Computed values

cubic SrCrO$_{3}$ by WC (remark: doubtful) => DOS within ~0.4 eV of E$_{F}$ 0.522 states/eV per atom
WNb2ReS8 in P-6m2, no. 187 by GFN1-xTB (tight binding) => DOS within ~0.4 eV of E$_{F}$ 0.654 states/eV per atom